| compound | symmetry | case | functional | remark | result |
|---|---|---|---|---|---|
| Sc3CuAl2 | P4/mmm | (101) surface, 15.3 Å film | HISS | doubtful: it includes the strain energy of another functional's geometry | surface energy γ 1.65 J m⁻² |
| ScCuGa2 | Cmcm | (010) surface, 9.6 Å film | HSE06 hybrid DFT | - | calculated energy gap 0.00 eV |
| HfCo2Al5 | I4/mmm | Au substituting for Co, 1 in 8 | HSE06 hybrid DFT | - | energy of substitution 0.75 eV |
| cubic InSc7 | Fm-3m | hafnium substitutional on scandium (Hf_Sc) (next to 2 In and 10 Sc), 1 in 28 | r2SCAN meta-GGA | - | energy of substitution 0.27 eV |
| monoclinic Se5SiY5 (100) | C2/m | 18.2 Å film | DFT-LDA | - | calculated energy gap 0.00 eV |
| monoclinic HfIn5Zn2Zr3 | Pm | - | PET-OMat-S (machine-learned potential) | - | aggregate shear-wave velocity V_S 2.426 km/s; elastic-constant Debye temperature T_D 290.5 K |
| ScInS2 | R-3m | - | LAK | - | hole effective mass (harmonic mean over directions) 0.327 m₀ |
| cubic Nb3Ni | Pm-3n | platinum substitutional on nickel (Pt_Ni), 1 in 8 | HSE06 hybrid DFT | - | electronic density of states near the Fermi level (within about 0.4 eV) 0.814 states/eV per atom |